{"formula": "tetragonal In8Se", "sg": "I4/mmm", "xc": "r²SCAN", "second-largest principal plasma energy ħω_p as a fraction of the largest": 0.86, "solar absorption efficiency of a flat surface [%]": 19, "T_vis (daylight, 200 nm thick film) [%]": 0.00, "localised surface plasmon Q factor (−ε1/ε2) for 555 nm light": 1.64, "optical reflectance for 555 nm light [%]": 82, "polarization contrast in reflectance at 555 nm [points]": 5}
{"formula": "monoclinic Co3Al2B2", "sg": "P2/m", "xc": "r²SCAN", "calculated density [g/cm³]": 6.19, "energy relative to competing phases [meV/atom]": 19, "energy of cohesion [eV per atom]": 5.19, "DOS at EF [per eV per atom]": 0.32}
{"formula": "tetragonal NaBa2ReO6", "sg": "I4/m", "case": "temperature: 300", "xc": "Boltzmann equation in the hybrid HSE06", "mean relative phonon linewidth at 300 K (BTE, HSE06) [%]": 8.21}
{"formula": "monoclinic ZnNiSi2O6", "sg": "C2/c", "xc": "r2SCAN+U, with HSE06's ε∞", "static dielectric constant ε0": 7.1}
{"formula": "monoclinic CsO3", "sg": "P21/c", "xc": "HSE06", "calculated VBM–CBM gap [eV]": 3.29}
{"formula": "calcium ferrite-type MgAl2O4", "sg": "Pnma", "xc": "GGA-PBEsol", "direction-averaged CLTE (PBEsol, full QHA, T = 300 K) [10⁻⁶/K]": 9.7, "absolute ratio of negative- to positive-Grüneisen mode contributions to thermal expansion at 300 K (PBEsol) [%]": 0.00, "experiment": "MgAl2O4 (spinel, Fd-3m): linear thermal expansion coefficient 9 10⁻⁶/K (nominal average)"}
{"formula": "monoclinic Li4Ni(AsO4)2", "sg": "P21/c", "xc": "r2SCAN+U", "ΔEf [eV per atom]": -1.90}
{"formula": "hexagonal CsMgI3", "sg": "P63/mmc", "xc": "r2SCAN+rVV10", "calculated VBM–CBM gap [eV]": 3.61, "experiment": "band gap 4.8 eV (CsNiCl3 type, approximate value)"}
{"formula": "Sc3AsTe3", "sg": "P21/m", "xc": "Boltzmann equation in r2SCAN+rVV10", "ratio of coherence conductivity κc to total lattice thermal conductivity κL at 300 K (BTE with the r2SCAN functional) [%]": 2.69, "average relative linewidth ⟨Γ/ω⟩ at 300 K from the r2SCAN phonon Boltzmann equation [%]": 1.06}
{"formula": "trigonal K3Tl(TeO3)2", "sg": "P-3", "xc": "r²SCAN", "modulus of rigidity [GPa]": 14, "elastic modulus (E) [GPa]": 36}
{"formula": "ScB3O6", "sg": "C2", "case": "(10-1) surface", "xc": "r2SCAN+rVV10", "γ_surf [J m⁻²]": 0.94}
{"formula": "rhombohedral Ti5Ga2C3", "sg": "R-3m", "xc": "r²SCAN", "bulk modulus B0 [GPa]": 163}
{"formula": "macedonite (PbTiO3)", "case": "(001) face", "xc": "GGA-PBEsol", "remark": "perhaps lowered by a distortion", "γ_surf [J m⁻²]": 2.37}
{"formula": "hexagonal BaZn(BO3)F", "sg": "P-6", "xc": "evGW0 from r2SCAN", "Eg^dir (evGW₀) [eV]": 7.59}
{"formula": "NiB", "sg": "Cmcm", "xc": "r²SCAN", "smallest principal value of the phonon-limited resistivity tensor at 300 K [uOhm cm]": 8.25}
{"formula": "cherepanovite (RhAs)", "xc": "phonons alone in r2SCAN, at 300 K", "electron mean free path λ at 300 K (r2SCAN, with any SOC correction) [nm]": 4.4, "phonon-limited electrical resistivity at 300 K (r2SCAN, including any spin-orbit correction) [uOhm cm]": 54.42}